Relaxed structures from a DFT study of Ge on Al's site next to Y on Al's site in Al2O3 (R-3c)

They can include metastable forms and reference structures, such as a clean host or a free molecule. Learned potentials proposed many of the starting structures, and made any amorphous part.

A periodic cell (Al74GeO114Y, charge +1), relaxed in r2SCAN:
190
Lattice="4.7594 10.9914 -4.332 7.1392 -9.6175 -4.332 -11.8986 -1.3739 -4.332" pbc="T T T"
O -0.731 -1.487 -11.905
O 1.652 0.115 -11.929
O -0.907 1.377 -11.933
Al -0.002 0.001 -11.083
Al 0.012 -2.745 -10.582
Al -2.381 1.375 -10.593
Al 2.379 1.374 -10.591
O -1.641 -2.855 -9.75
O 3.11 -2.86 -9.755
O -4.016 -1.26 -9.761
O 5.482 -1.26 -9.756
O -1.453 0.004 -9.756
O -1.653 2.858 -9.755
O -1.647 -5.375 -9.745
O -3.835 -4.11 -9.738
O 0.924 -4.121 -9.74
O 0.739 -1.252 -9.743
O 3.296 0.002 -9.75
O -4.021 1.265 -9.75
O 0.733 1.266 -9.75
O 5.473 1.266 -9.743
O 3.109 2.854 -9.75
O -3.833 4.115 -9.741
O 0.925 4.107 -9.743
O -1.652 5.381 -9.74
Al -4.772 -5.473 -8.89
Al 0.002 -5.494 -8.904
Al -2.374 -1.377 -8.912
Al 2.393 -1.386 -8.926
Al 7.138 -1.367 -8.912
Al -4.743 2.745 -8.897
Al -0.018 2.742 -8.926
Al 4.763 2.765 -8.926
Al -2.38 6.867 -8.904
Al -4.761 -8.219 -8.412
Al -2.377 -4.127 -8.423
Al 2.371 -4.121 -8.422
Al -4.736 -0.004 -8.421
Al -0.018 0.005 -8.438
Al 4.763 -0.018 -8.438
Al 9.52 0.005 -8.423
Al -2.375 4.129 -8.422
Al 2.392 4.134 -8.438
Al -4.781 8.23 -8.412
O -0.927 -9.618 -7.597
O -3.106 -8.359 -7.597
O -5.496 -6.757 -7.564
O -0.734 -6.774 -7.601
O -3.303 -5.494 -7.573
O 1.455 -5.498 -7.582
O -5.496 -4.243 -7.577
O -0.727 -4.243 -7.585
O 4.008 -4.22 -7.575
O -3.085 -2.645 -7.581
O 1.645 -2.626 -7.589
O 6.405 -2.623 -7.587
O -5.591 -1.437 -7.602
O -0.915 -1.371 -7.589
O 3.831 -1.383 -7.597
O 8.591 -1.349 -7.581
O -7.52 -0.108 -7.559
O -3.095 -0.114 -7.587
O 1.647 -0.095 -7.567
O 6.403 -0.107 -7.589
O -5.43 1.504 -7.573
O -0.734 1.495 -7.597
O 4.017 1.474 -7.567
O 8.796 1.492 -7.585
O 1.473 2.742 -7.567
O 6.21 2.738 -7.589
O -3.279 2.76 -7.575
O -5.484 4.009 -7.574
O -0.718 4.009 -7.589
O 4.041 4.009 -7.597
O 8.793 4.009 -7.582
O -7.857 5.605 -7.577
O -3.11 5.61 -7.582
O 1.649 5.599 -7.589
O -5.68 6.863 -7.564
O -0.932 6.871 -7.585
O -3.12 8.144 -7.601
Al -2.379 -6.869 -6.751
Al -2.38 9.616 -6.751
Al -7.143 -6.871 -6.737
Al 2.379 -6.867 -6.737
Al -4.724 -2.78 -6.743
Al -0.011 -2.755 -6.745
Al 4.763 -2.746 -6.745
Al 9.528 -2.701 -6.743
Al -7.052 1.424 -6.712
Al -2.38 1.369 -6.745
Ge 2.379 1.374 -6.673
Al 7.15 1.368 -6.745
Al -4.757 5.494 -6.737
Al -0.002 5.508 -6.745
Al 4.754 5.498 -6.745
Al 0.001 -5.496 -6.261
Al 4.73 -5.472 -6.252
Al -2.385 -1.384 -6.264
Al 2.38 -1.422 -6.26
Al 7.149 -1.373 -6.264
Al -4.725 2.761 -6.252
Al -0.043 2.771 -6.26
Al 4.8 2.772 -6.26
Al 7.132 6.832 -6.252
Al -2.381 6.868 -6.261
Al 2.373 6.878 -6.264
Al 2.37 -9.608 -6.25
Al -4.764 -5.508 -6.25
Al -7.062 -1.373 -6.249
Al -9.559 2.814 -6.249
O -8.8 -1.45 -5.503
O 3.152 0.074 -5.464
O -8.624 1.348 -5.503
O 0.867 1.354 -5.464
O 3.119 2.693 -5.464
O 3.106 -8.13 -5.408
O 0.921 -6.868 -5.423
O 5.671 -6.862 -5.414
O -1.651 -5.614 -5.424
O 3.1 -5.608 -5.409
O 7.843 -5.583 -5.369
O -8.792 -4.023 -5.414
O -4.033 -4.022 -5.418
O 0.726 -4.02 -5.418
O 5.478 -4.005 -5.409
O -6.212 -2.757 -5.413
O -1.464 -2.762 -5.429
O 3.297 -2.758 -5.407
O -4.022 -1.494 -5.406
O 0.716 -1.509 -5.435
O 5.499 -1.498 -5.429
O -6.377 0.12 -5.369
O -1.668 0.108 -5.429
O -3.828 1.379 -5.409
O 5.707 1.375 -5.435
O -6.399 2.641 -5.414
O -1.658 2.645 -5.407
O -4.028 4.241 -5.409
O 5.498 4.234 -5.407
O 0.714 4.255 -5.435
O -1.466 5.503 -5.418
O 3.306 5.511 -5.429
O 5.487 6.747 -5.409
O 0.719 6.77 -5.429
O 3.096 8.351 -5.406
O 0.912 9.624 -5.418
Al 4.756 -8.243 -4.572
Al -2.386 -4.126 -4.58
Al 2.368 -4.135 -4.565
Al -0.058 -0.065 -4.591
Al -9.519 0 -4.571
Al -4.734 -0.002 -4.559
Al 4.843 -0.018 -4.591
Al -2.386 4.138 -4.565
Al 2.352 4.204 -4.591
Al 4.745 8.222 -4.559
Al 2.383 -6.878 -4.09
Al -0.016 -2.767 -4.089
Al 4.751 -2.753 -4.09
Al -4.766 -2.749 -4.092
Al -7.117 1.362 -4.08
Al -2.381 1.384 -4.09
Al -0.009 5.519 -4.089
Al 4.768 5.491 -4.09
Y 2.379 1.374 -3.663
O -0.932 -4.133 -3.255
O -0.829 -1.31 -3.27
O 4.02 -1.242 -3.268
O -0.707 1.261 -3.268
O 3.824 4.102 -3.268
O 1.659 5.494 -3.27
O 1.649 -5.411 -3.243
O 3.834 -4.126 -3.242
O -3.129 -2.877 -3.249
O 1.637 -2.92 -3.241
O -5.487 -1.263 -3.241
O 1.286 -0.304 -3.227
O -3.306 0.011 -3.245
O -5.485 1.267 -3.232
O -3.111 2.864 -3.242
O 1.472 3.159 -3.227
O -0.968 4.163 -3.241
Al 2.379 -1.476 -2.38
Al -2.426 -1.389 -2.411
Al -0.088 2.799 -2.38
Al -0.039 -0.068 -1.917
O 0.764 1.475 -1.171
O -1.662 -0.113 -1.081
O 0.912 -1.408 -1.037

A periodic cell (Al74GeO114Y, charge -1), relaxed in r2SCAN:
190
Lattice="4.7594 10.9914 -4.332 7.1392 -9.6175 -4.332 -11.8986 -1.3739 -4.332" pbc="T T T"
O -0.732 -1.48 -11.925
O 1.654 0.118 -11.89
O -0.908 1.373 -11.895
Al 0.003 -0.013 -11.069
Al -0.012 -2.76 -10.601
Al -2.365 1.38 -10.586
Al 2.375 1.373 -10.553
O 0.906 -4.141 -9.755
O 3.075 -2.861 -9.751
O -3.998 -1.282 -9.758
O 0.703 -1.282 -9.795
O 5.501 -1.253 -9.752
O 5.523 1.262 -9.807
O -1.654 2.866 -9.757
O -3.839 4.114 -9.751
O 0.915 4.153 -9.773
O -1.666 5.401 -9.766
O -1.663 -5.392 -9.745
O -3.845 -4.116 -9.734
O -1.655 -2.872 -9.749
O -1.461 -0.003 -9.742
O 3.297 0.002 -9.707
O -4.004 1.259 -9.738
O 0.736 1.279 -9.685
O 3.107 2.858 -9.693
Al -4.753 -5.506 -8.915
Al -0.017 -5.507 -8.91
Al -2.382 -1.396 -8.908
Al 2.335 -1.417 -8.899
Al 7.165 -1.376 -8.906
Al -4.759 2.733 -8.902
Al 4.811 2.727 -8.921
Al -0.025 2.814 -8.886
Al -2.379 6.879 -8.906
Al -4.753 -8.247 -8.417
Al 2.37 -4.168 -8.416
Al -2.386 -4.13 -8.428
Al -4.753 -0.014 -8.424
Al -0.047 -0.022 -8.43
Al 4.811 -0.049 -8.442
Al 9.531 0.001 -8.429
Al -2.443 4.139 -8.437
Al 2.377 4.18 -8.432
Al -4.763 8.253 -8.414
O -0.926 -9.608 -7.564
O -3.109 -8.357 -7.557
O -5.483 -6.758 -7.584
O -0.74 -6.769 -7.562
O -3.301 -5.494 -7.584
O 1.444 -5.529 -7.577
O -5.484 -4.238 -7.577
O -0.741 -4.25 -7.58
O 4.019 -4.247 -7.568
O 1.65 -2.763 -7.556
O -3.122 -2.651 -7.582
O 6.392 -2.624 -7.569
O -5.666 -1.387 -7.577
O -0.967 -1.403 -7.593
O 3.831 -1.384 -7.581
O 8.616 -1.384 -7.593
O 1.477 -0.435 -7.6
O -3.115 -0.119 -7.581
O 6.465 -0.136 -7.595
O -5.493 1.475 -7.583
O -0.744 1.488 -7.568
O 4.385 1.484 -7.63
O 8.814 1.485 -7.584
O -3.324 2.741 -7.585
O 6.325 2.802 -7.557
O -5.471 4.014 -7.571
O 8.818 4.017 -7.586
O -0.863 4.057 -7.608
O -7.861 5.623 -7.574
O -3.144 5.634 -7.595
O -5.683 6.876 -7.58
O -0.941 6.891 -7.586
O -3.116 8.155 -7.567
O 1.29 3.075 -7.52
O 4.003 4.02 -7.504
O 1.65 5.651 -7.534
Ge 2.437 1.327 -7.006
Al -0.008 -2.76 -6.752
Al -7.122 -6.871 -6.742
Al -2.393 -6.867 -6.74
Al 2.378 -6.881 -6.737
Al -4.761 -2.75 -6.741
Al 4.742 -2.752 -6.73
Al 9.51 -2.76 -6.738
Al -7.144 1.365 -6.737
Al -2.414 1.365 -6.737
Al 7.183 1.354 -6.745
Al -4.771 5.505 -6.732
Al -0.087 5.503 -6.75
Al 4.794 5.555 -6.743
Al -2.368 9.64 -6.744
Al 2.398 -9.616 -6.274
Al -4.768 -5.481 -6.268
Al 0 -5.501 -6.257
Al 4.761 -5.504 -6.254
Al -2.385 -1.379 -6.265
Al 7.142 -1.383 -6.255
Al -9.52 2.736 -6.307
Al -4.773 2.745 -6.253
Al -0.096 2.725 -6.263
Al 4.891 2.701 -6.274
Al -2.427 6.904 -6.254
Al 7.176 6.887 -6.257
Al 2.375 6.96 -6.289
Al -7.14 -1.38 -6.249
Al 2.352 -1.426 -6.242
O 3.121 -8.132 -5.421
O 0.922 -6.87 -5.4
O 5.683 -6.871 -5.404
O -1.653 -5.601 -5.403
O 3.109 -5.613 -5.41
O 7.872 -5.62 -5.408
O -8.778 -3.995 -5.41
O -4.029 -4.01 -5.405
O 0.722 -4.024 -5.409
O 5.492 -4.019 -5.41
O 3.308 -2.784 -5.411
O -6.211 -2.745 -5.407
O -1.469 -2.746 -5.432
O -8.79 -1.483 -5.395
O -4.03 -1.486 -5.419
O 0.7 -1.505 -5.397
O 5.497 -1.499 -5.408
O -6.412 0.104 -5.405
O -1.664 0.109 -5.416
O 5.768 1.328 -5.408
O -8.592 1.375 -5.4
O -3.861 1.362 -5.421
O 3.379 2.352 -5.371
O -6.403 2.627 -5.393
O -1.724 2.625 -5.415
O -4.045 4.229 -5.41
O 5.493 4.246 -5.406
O 0.369 4.268 -5.427
O -1.564 5.576 -5.387
O 3.455 5.766 -5.449
O 0.73 6.757 -5.413
O 5.577 6.8 -5.402
O 3.121 8.404 -5.429
O 0.933 9.622 -5.423
O 3.1 -0.066 -5.308
O 0.853 1.443 -5.312
Y 2.37 4.078 -4.929
Al 4.769 -8.241 -4.572
Al -2.37 -4.096 -4.58
Al 2.374 -4.126 -4.574
Al -9.517 0.007 -4.561
Al -4.768 -0.005 -4.58
Al -0.016 0.013 -4.562
Al 4.768 -0.02 -4.565
Al -2.397 4.135 -4.573
Al 4.772 8.25 -4.581
Al 2.417 -6.849 -4.09
Al 4.763 -2.757 -4.085
Al -4.761 -2.742 -4.098
Al 0.011 -2.728 -4.104
Al 2.398 1.284 -4.117
Al -7.141 1.374 -4.089
Al -2.392 1.382 -4.089
Al -0.065 5.514 -4.059
Al 4.8 5.529 -4.065
O 1.665 -5.373 -3.253
O -0.91 -4.085 -3.29
O 1.664 -2.854 -3.254
O -3.108 -2.824 -3.256
O -5.482 -1.265 -3.264
O -3.305 0.007 -3.254
O -5.487 1.261 -3.252
O 3.845 -4.131 -3.245
O -0.734 -1.254 -3.25
O 4.056 -1.296 -3.206
O 1.443 -0.023 -3.225
O 4.047 1.219 -3.212
O -0.759 1.259 -3.22
O 1.666 2.774 -3.181
O -3.124 2.856 -3.245
O -0.949 4.114 -3.228
O 3.902 4.163 -3.19
O 1.581 5.412 -3.201
Al 2.388 -1.376 -2.401
Al -2.369 -1.339 -2.41
Al 0.008 2.734 -2.4
Al 0.007 0.003 -1.916
O 0.927 -1.367 -1.073
O -1.648 -0.096 -1.082
O 0.721 1.472 -1.047

A periodic cell (Al150GeO228Y, charge +1), relaxed in r2SCAN:
380
Lattice="4.7594 8.2436 12.996 -4.7594 8.2436 -12.996 -11.8986 6.8697 8.664" pbc="T T T"
Al -4.762 8.241 -11.077
Al -7.14 9.617 -10.588
O -4.027 6.984 -9.752
O -4.028 9.506 -9.76
Al -9.515 10.987 -8.905
Al -4.758 8.243 -8.426
O -3.109 5.611 -7.582
O -3.109 8.135 -7.587
O -5.486 9.726 -7.586
O -8.058 10.987 -7.582
O -3.3 10.987 -7.589
O -10.246 12.241 -7.579
Al -7.136 9.616 -6.742
Al -2.387 6.877 -6.258
Al -9.519 10.98 -6.257
Al -4.761 10.987 -6.261
O -4.036 6.764 -5.417
O -6.413 8.356 -5.415
O -8.598 9.614 -5.413
O -3.842 9.617 -5.418
O -6.411 10.877 -5.418
O -8.786 12.467 -5.415
O -4.036 12.471 -5.422
O -10.965 13.729 -5.411
Al -2.395 4.139 -4.569
Al -4.763 8.248 -4.575
Al -11.894 12.36 -4.57
Al -7.136 12.36 -4.576
Al -2.393 12.357 -4.577
Al -4.77 5.506 -4.091
Al -7.142 9.617 -4.093
Al -2.386 9.617 -4.094
Al -14.301 13.721 -4.077
Al -9.513 13.739 -4.087
Al -4.77 13.735 -4.095
O -3.117 11.095 -3.251
O -5.688 12.362 -3.253
O -12.636 13.636 -3.269
O -15.006 15.227 -3.269
O -3.132 5.4 -3.244
O -5.497 6.987 -3.246
O -8.065 8.245 -3.244
O -3.311 8.248 -3.249
O -10.25 9.506 -3.243
O -5.496 9.507 -3.246
O -7.872 11.1 -3.249
O -10.444 12.365 -3.246
O -7.867 13.625 -3.247
O -3.134 13.608 -3.248
O -10.24 15.222 -3.242
Al -7.143 6.872 -2.412
Al -2.39 6.883 -2.407
Al -9.519 10.991 -2.414
Al -4.764 10.992 -2.412
Al -11.896 15.112 -2.414
Al -7.138 15.113 -2.408
Al -2.429 15.091 -2.41
Al -2.41 4.149 -1.923
Al -4.767 8.247 -1.923
Al -11.9 12.363 -1.922
Al -7.139 12.371 -1.931
Al -2.387 12.355 -1.924
Al -14.278 16.486 -1.926
O -1.47 2.755 -1.084
O -4.039 4.013 -1.081
O -1.664 5.618 -1.077
O -3.848 6.876 -1.079
O -6.422 8.135 -1.071
O -1.659 8.136 -1.083
O -8.792 9.728 -1.074
O -4.038 9.729 -1.08
O -10.976 10.986 -1.073
O -6.218 10.998 -1.089
O -1.464 10.986 -1.081
O -13.547 12.254 -1.083
O -8.792 12.256 -1.087
O -4.036 12.252 -1.081
O -1.665 13.84 -1.075
O -11.172 13.85 -1.089
O -6.412 13.852 -1.084
O -13.357 15.113 -1.096
O -8.596 15.117 -1.085
O -3.848 15.113 -1.084
O -11.173 16.377 -1.089
Al -7.133 9.638 -0.26
Al -4.761 5.497 -0.241
Al -2.386 9.618 -0.241
Al -14.277 13.742 -0.244
Al -9.519 13.748 -0.249
Al -4.764 13.738 -0.241
Al -7.134 6.851 0.231
Al -2.386 6.874 0.242
Al -9.506 11.012 0.23
Al -4.755 10.996 0.239
Al -0.003 10.982 0.244
Al -11.901 15.118 0.236
Al -7.137 15.119 0.24
Al -2.383 15.107 0.245
Al -0.003 2.773 0.252
O -0.908 1.375 1.06
O -3.105 2.635 1.081
O -5.484 4.23 1.079
O -0.737 4.239 1.094
O -3.302 5.495 1.082
O -5.492 6.757 1.083
O -0.734 6.762 1.085
O -7.88 8.346 1.102
O -3.109 8.358 1.081
O -10.428 9.616 1.101
O -5.688 9.615 1.078
O -0.924 9.615 1.086
O -12.623 10.88 1.076
O -7.856 10.888 1.071
O -3.111 10.88 1.085
O -10.247 12.481 1.078
O -5.488 12.477 1.083
O -0.731 12.469 1.088
O -12.823 13.745 1.074
O -8.062 13.747 1.076
O -3.304 13.738 1.086
O -10.248 15.008 1.075
O -5.488 15.003 1.082
O -0.735 14.996 1.09
O -12.63 16.599 1.076
O -7.868 16.6 1.084
O -3.106 16.599 1.083
O -10.442 17.863 1.079
Al -2.38 4.121 1.928
Al -4.748 8.24 1.923
Al -0.001 8.243 1.926
Al -11.903 12.383 1.919
Al -7.136 12.384 1.917
Al -2.381 12.364 1.927
Al -14.28 16.488 1.921
Al -9.52 16.493 1.921
Al -4.759 16.487 1.924
Ge -9.52 8.245 1.993
Al -4.742 5.491 2.403
Al 0.001 5.493 2.413
Al -11.947 9.641 2.405
Al -2.373 9.619 2.41
Al -7.097 9.651 2.406
Al -4.754 13.743 2.409
Al 0 13.737 2.416
Al -9.524 13.759 2.398
Al -11.905 17.857 2.404
Al -7.138 17.857 2.409
O -1.646 2.853 3.245
O -3.832 4.117 3.249
O 0.926 4.115 3.242
O -6.394 5.366 3.237
O -1.646 5.38 3.25
O -8.745 6.943 3.202
O -4.013 6.98 3.239
O 0.729 6.979 3.246
O -11.033 8.225 3.202
O -6.189 8.248 3.23
O 0.73 9.505 3.25
O -8.779 9.566 3.202
O -11.187 11.128 3.228
O -1.647 11.105 3.25
O -13.366 12.376 3.246
O -8.59 12.39 3.234
O -11.179 13.646 3.235
O -6.406 13.633 3.248
O -13.554 15.228 3.245
O -8.79 15.229 3.248
O -4.027 15.227 3.248
O -10.978 16.49 3.241
O -6.215 16.487 3.249
O -1.455 16.49 3.243
O -13.555 17.748 3.244
O -8.79 17.748 3.249
O -4.029 17.749 3.248
O -11.174 19.336 3.245
O -1.454 8.242 3.25
O -4.019 9.51 3.25
O -6.397 11.115 3.255
O -3.832 12.37 3.251
O 0.922 12.364 3.254
O -1.648 13.63 3.252
Al 0.003 2.743 4.087
Al -7.05 6.85 4.074
Al -2.367 6.862 4.091
Al -4.738 10.999 4.096
Al 0 10.99 4.092
Al -9.546 11.08 4.073
Al -11.903 15.127 4.087
Al -7.136 15.118 4.09
Al -2.378 15.117 4.089
Al -9.526 19.218 4.095
Al -2.37 4.113 4.572
Al -4.727 8.243 4.58
Al 0 8.243 4.572
Al -11.914 12.394 4.577
Al -7.129 12.374 4.572
Al -2.367 12.375 4.576
Al -9.517 16.486 4.569
Al -4.755 16.486 4.573
Al -11.917 20.583 4.577
Y -9.519 8.244 5.005
O -0.723 4.004 5.41
O -7.873 5.624 5.394
O -3.08 5.595 5.417
O 1.649 5.603 5.406
O -5.587 6.808 5.396
O -0.912 6.868 5.415
O -7.517 8.136 5.437
O -3.089 8.132 5.418
O 1.648 8.128 5.408
O -0.721 9.731 5.415
O -5.429 9.752 5.423
O -10.426 10.031 5.435
O -12.869 11.032 5.421
O -8.072 10.979 5.394
O -3.277 11.005 5.422
O 1.46 10.994 5.416
O -5.482 12.26 5.42
O -0.722 12.258 5.417
O -10.241 12.366 5.394
O -12.639 13.866 5.416
O -7.857 13.857 5.417
O -3.105 13.855 5.417
O -10.448 15.137 5.416
O -5.676 15.117 5.417
O -0.92 15.115 5.412
O -12.637 16.378 5.413
O -7.865 16.376 5.414
O -3.106 16.377 5.413
O -10.25 17.952 5.419
O -5.486 17.967 5.416
O -12.833 19.22 5.415
O -8.059 19.229 5.42
O -10.259 20.438 5.421
Al -4.715 5.464 6.255
Al -0.001 5.488 6.253
Al -2.364 9.619 6.259
Al -11.989 9.668 6.282
Al -7.05 9.672 6.284
Al -4.755 13.747 6.256
Al 0 13.745 6.257
Al -9.513 13.791 6.255
Al -11.907 17.852 6.258
Al -7.134 17.857 6.256
Al -7.057 6.87 6.748
Al -2.368 6.871 6.741
Al 2.365 6.856 6.73
Al -4.719 11.006 6.743
Al 0.002 10.999 6.741
Al -9.56 11.061 6.747
Al -11.908 15.117 6.74
Al -7.129 15.116 6.739
Al -2.379 15.116 6.738
Al -9.528 19.195 6.742
O -8.797 6.794 7.488
O -11.134 8.344 7.488
O -8.623 9.593 7.488
O -1.457 5.492 7.581
O -4.014 6.751 7.59
O 0.726 6.753 7.58
O -6.373 8.365 7.626
O -1.644 8.357 7.582
O -3.822 9.623 7.588
O 0.919 9.619 7.58
O -11.196 10.906 7.624
O -6.396 10.888 7.582
O -1.643 10.885 7.585
O -8.786 12.49 7.584
O -4.023 12.485 7.587
O 0.725 12.484 7.583
O -6.214 13.741 7.585
O -1.46 13.744 7.583
O -10.979 13.753 7.59
O -8.785 15.008 7.581
O -4.029 15.005 7.584
O -11.175 16.594 7.586
O -6.408 16.598 7.584
O -8.595 17.852 7.586
O -11.175 19.11 7.587
O -6.41 19.12 7.584
O -8.79 20.705 7.582
O -10.986 21.946 7.626
Al -9.518 8.243 8.425
Al -4.727 8.242 8.437
Al 0.001 8.241 8.422
Al -11.913 12.391 8.437
Al -7.136 12.372 8.426
Al -2.374 12.369 8.424
Al -9.523 16.485 8.425
Al -4.758 16.487 8.422
Al -11.917 20.583 8.438
Al -7.112 9.607 8.918
Al -2.372 9.623 8.907
Al 2.369 9.623 8.904
Al -9.522 13.741 8.909
Al -4.757 13.742 8.906
Al -7.14 17.858 8.907
O -0.732 6.981 9.745
O -8.063 8.242 9.726
O 1.448 8.249 9.748
O -10.244 9.503 9.725
O -7.87 11.091 9.726
O -3.105 11.106 9.748
O -5.682 12.367 9.75
O -0.924 12.37 9.749
O -10.247 15.224 9.75
O -10.249 17.746 9.748
O -7.868 19.346 9.75
O -3.294 8.247 9.75
O -5.476 9.511 9.761
O -0.731 9.509 9.75
O 1.644 11.107 9.751
O -10.441 12.371 9.753
O -7.867 13.625 9.75
O -3.111 13.631 9.752
O -5.489 15.225 9.752
O -8.06 16.486 9.75
O -10.443 20.596 9.762
Al -9.517 10.992 10.582
Al -4.753 10.994 10.59
Al -0.005 10.992 10.589
Al -7.14 15.113 10.583
Al -9.521 19.228 10.591
Al -4.757 8.246 11.078
Al -0.008 8.25 11.072
Al -7.136 12.366 11.073
Al -2.375 12.364 11.068
Al -9.525 16.484 11.068
Al -4.761 16.489 11.071
O -1.652 8.134 11.914
O 3.095 8.126 11.915
O -8.788 9.727 11.899
O -4.028 9.73 11.918
O 0.728 9.731 11.915
O -6.217 10.994 11.912
O -1.459 10.992 11.914
O -4.027 12.249 11.908
O -8.786 12.251 11.906
O -6.406 13.856 11.922
O -1.653 13.852 11.913
O -8.597 15.111 11.91
O -3.843 15.115 11.923
O -6.41 16.378 11.922
O -8.797 17.972 11.907
Al -9.524 13.734 12.748
Al -4.748 13.724 12.736
Al -7.16 17.859 12.736
Al -7.14 9.618 12.75
Al -2.378 9.619 12.756
Al 2.374 9.614 12.757
Al -9.521 10.986 13.231
Al -4.758 10.985 13.236
Al 0.001 10.989 13.238
Al -7.163 15.117 13.226
Al -9.527 19.24 13.237
O -0.921 9.618 14.079
O -7.87 10.876 14.069
O -3.109 10.88 14.079
O -5.49 12.482 14.072
O -8.063 13.739 14.073
O -3.304 13.725 14.067
O -5.494 15.016 14.097
O -7.88 16.608 14.066
Al -7.151 12.356 14.915
Al -2.367 12.355 14.915
Al -9.534 16.481 14.914
Al -4.755 13.687 15.401
O -1.648 11.097 16.245
O -8.608 12.35 16.231
O -6.423 13.602 16.224
O -8.813 15.219 16.23
O -3.835 12.35 16.25
O -8.805 17.757 16.251
Al -7.201 15.046 17.069
Al -2.377 12.353 17.569
O -7.969 13.8 18.39
O -5.854 14.808 18.432
O -7.85 16.372 18.389
Al -4.757 13.636 19.28
Al -7.18 15.042 19.743
